Computed values

C6H2N6O2 in P21/c; r2SCAN+rVV10; elastic constant (C11): 57.4 GPa; elastic constant (C12): 35.4 GPa; elastic constant (C13): 18.9 GPa; elastic constant (C22): 35.8 GPa; elastic constant (C23): 15.0 GPa; elastic constant (C33): 27.4 GPa